Simulation summary

compound	symmetry	system	method	remark	isotropic ⁸⁹Y hyperfine coupling a [MHz]	axial ⁸⁹Y hyperfine coupling b (A∥ = a + 2b) [MHz]
monoclinic HfO2	P21/c	Sc on Hf's site next to Y on Hf's site, charge -1, spin 1/2, about C1 symmetry, nucleus: Y with 7 O at 2.18 to 2.37 Å, part of the defect, 3.63 Å from the atom with the most spin	DD-PBE0 on HSE06 geometries	this charge is never the stable one; the isotropic part lacks core polarization	0.59	0.06